Crystal  Symmetry  System  Theory  Ionization potential [eV]  experiment
rock-salt PbTe  Fm-3m  (001) surface, 16.4 Å film  LDA  4.9  PbTe (Fm-3m): ionisation energy = 4.9 eV (photoemission threshold)
Rb2CdCl4  I4/mmm  (100) surface, 7.8 Å film  PBEsol  6.0  -
Bi1 Ga1 O3(11-20)  R3c, #161  film 8.3 angstroms in thickness  PBEsol+D3  6.4  -
Ca1 Li2 O4 Si1(100)  I-42m, #121  film 12.6 angstroms in thickness  HSE06@PBE  8.2  -